First-principles data

DFT-r2SCAN run on YTa2NbO6 (space group Cmcm, orthorhombic), temperature: 300 finished: lattice thermal conductivity in its best direction at 300 K by the Boltzmann equation in r2SCAN = 28.14 W/(m K), mean lattice thermal conductivity with one isotope of each element at 300 K by the Boltzmann equation in r2SCAN = 21.84 W/(m K), share of the heat-carrying phonons' scattering that is by four-phonon collisions at 300 K by the Boltzmann equation in r2SCAN = 3.1 %, free path beyond which half of the heat is carried at 300 K by the Boltzmann equation in r2SCAN = 78.6 nm, lattice thermal conductivity along a at 300 K by the Boltzmann equation in r2SCAN = 27.93 W/(m K), lattice thermal conductivity along b at 300 K by the Boltzmann equation in r2SCAN = 28.14 W/(m K)
r2SCAN0 run on K2Ba2TeO6 (space group C2/c, monoclinic) finished: electronic permittivity = 3.03, lowest optical vibration at Γ = 67 cm⁻¹, highest vibration at Γ, with the longitudinal shift = 681 cm⁻¹
DFT-r2SCAN run on TiO2 (space group P42/nmc), (103) surface finished: ionization potential = 8.18 eV [experimental value: TiO2 (anatase, I41/amd): ionisation energy = 7.3 eV (valence band maximum relative to vacuum)]
DFT-r2SCAN run on LuTi2B4C (space group R-3m) finished: resistivity at 300 K of a square wire 8 nm wide in r2SCAN = 25.0 μΩ cm
DFT-r2SCAN run on AgZnIn4 (space group P4/nbm, tetragonal) finished: mean ε2 of the transitions between bands from 800 to 2500 nm = 69.9, mean absorption of a small sphere in water from 700 to 1350 nm = 1.3 μm² per μm³, mean absorption of a small sphere in water from 400 to 700 nm = 5.3 μm² per μm³
DFT-r2SCAN run on Fe7CoAl2Si6 (space group R-3m, rhombohedral), spin-orbit: if heavy finished: resistivity at 300 K of a square wire 8 nm wide in r2SCAN, with any correction for spin-orbit coupling = 31.7 μΩ cm
DFT-r2SCAN run on TaC (space group P63/mmc), (10-10) surface finished: work function = 3.62 eV [experimental value: TaC (Fm-3m): work function = 3.8 eV]
DFT-r2SCAN run on NiBe3Al2 (space group P63/mmc) finished: formation energy = -0.29 eV/atom
DFT-r2SCAN run on LiMoAsO4F2 (space group P21212, orthorhombic) finished: electronic permittivity by r2SCAN = 4.10
Meep, on r2SCAN+U with the gap of HSE06 run on ilmenite NiTiO3 finished: wire grid's extinction ratio at 193 nm = 34.0 dB, wire grid's transmittance at 193 nm = 27 %
DD-r2SCANH with spin-orbit coupling run on AgAl2SbTe2 (space group I-4m2, tetragonal) finished: excess of the least direct gap over the band gap by DD-r2SCANH = 0.00 eV
rev-vdW-DF2 run on Zr2SiAsSe2 (space group P-4m2) finished: volume = 19.0 Å³/atom
DFT-r2SCAN run on TaOBr3 (space group P42/m, tetragonal) finished: magnetic moment = 0.00 μB/atom
r2SCAN+U run on CaFeSbO5 (space group C2/c, monoclinic) finished: formation energy = -2.18 eV/atom
DFT-r2SCAN run on BaC2O5 (space group Pc), gap: HSE06, wavelength: 266, thickness: 500 finished: calculated Kane energy of the transition across the least direct gap = 0.01 eV
DFT-r2SCAN run on Ru8Al4Ge3Si6 (space group C2/c) finished: formation energy = -0.59 eV/atom